DFT results

compound & symmetry & case & functional & result \\
\hline
LaNi$_4$Ag & F$\bar{4}$3m & - & PET-OMat-S (machine-learned potential) & softest optical mode frequency at q = 0 (negative if unstable) 98.95 cm^-1 \\
IrCuAl$_2$ & P$\bar{6}$m2 & - & MACE-MPA-0 (machine-learned potential) & softest optical mode frequency at q = 0 (negative if unstable) 89.89 cm^-1 \\
ordered Cd$_{0.625}$Hg$_{0.375}$S & P3m1 & - & DFT-r2SCAN & softest optical mode frequency at q = 0 (negative if unstable) 15.79 cm^-1 \\
ordered SnS$_{0.25}$Se$_{0.75}$ & Pmmm & - & DFT-HSE06 & softest optical mode frequency at q = 0 (negative if unstable) -112.8 cm^-1 \\
CoGe2 & Cmce & +1.5% biaxial strain in the (001) plane, other dimensions held & DFT-PBEsol & softest optical mode frequency at q = 0 (negative if unstable) 107.5 cm^-1 \\
ZrTiMo$_2$N$_4$ & Pmmm & - & SevenNet-l3i5 (machine-learned potential) & softest optical mode frequency at q = 0 (negative if unstable) -282.6 cm^-1 \\
ordered Mg$_{0.5}$Zn$_{0.5}$O & P$\bar{4}$m2 & +1% biaxial strain in the (001) plane & DFT-PBEsol & softest optical mode frequency at q = 0 (negative if unstable) 114.7 cm^-1; average κ$_L$ at room temperature 29.78 W/(m·K); κ$_L$ (⊥ c, 300 K) 34.00 W/(m·K); κ$_L$ along the c axis at room temperature 21.35 W/(m·K); directionally averaged lattice thermal conductivity at room temperature without isotope scattering 31.77 W/(m·K) \\
K2MgBrClI2 & Immm & - & DFT-r2SCAN & softest optical mode frequency at q = 0 (negative if unstable) 40.48 cm^-1; mean clamped-ion dielectric constant 2.987; n$_{avg}$ (long-wavelength limit, mean over directions) 1.728 \\
delta-AuSn & P63/mmc & +2.4% biaxial strain in the (0001) plane & PET-OMat-S (machine-learned potential) & softest optical mode frequency at q = 0 (negative if unstable) 35.16 cm^-1 \\
BaCaLa2Rh & P4/mmm & - & PET-OMAD-S (machine-learned potential) & softest optical mode frequency at q = 0 (negative if unstable) 31.77 cm^-1 \\
β-InSe & - & +2% uniaxial strain along [1-100] & optB88-vdW & softest optical mode frequency at q = 0 (negative if unstable) 14.78 cm^-1 \\
ZnHg4SSeTe3 & Cm & - & Stillinger-Weber (force field) & softest optical mode frequency at q = 0 (negative if unstable) 34.97 cm^-1 \\